Crystal & Symmetry & System & Functional & Remark & Result \\
\hline
beta-Si3N4 & P63/m & C on Si's site next to O on N's site, in its lowest form at each charge & r2SCAN & not checked against measurements & lowest principal value of the force dipole tensor at defect charge q = +1, Fermi level at the top of the valence band (positive when it dilates the crystal) -20.3 eV; intermediate principal value of the elastic dipole tensor (positive = expansive) for charge state +1, Fermi level at the VBM -12.3 eV; largest principal value of the elastic dipole tensor in charge state +1 with the Fermi level at the VBM (positive for lattice expansion) 2.4 eV \\
disordered RuO2 layer on Ru(0001), with 3.8 OH per nm² (a model of ruthenium's native oxide) & - & reaction MoCl5 → MoCl4* + Cl*, 1.57 nm² cell, gas at 10 Pa & transition-state theory on r²SCAN+rVV10 & this method missed its lab check on sticking probabilities; a lower path may exist; includes a change of the surface's moments; includes a rearrangement of the surface; one patch of a glass that a learned potential made; other bonds change too & k$_{B}$ T² d ln k/dT for the reaction from the adsorbed state at 250 °C 0.43 eV; log10 A (s⁻¹), reaction from the adsorbed state, 250 °C 12.3; log10 of the rate constant from the adsorbed state in s⁻¹ at 250 °C 8.2; log10 of the forward rate per site in s⁻¹ at 250 °C, ignoring the reverse reaction 4.1 \\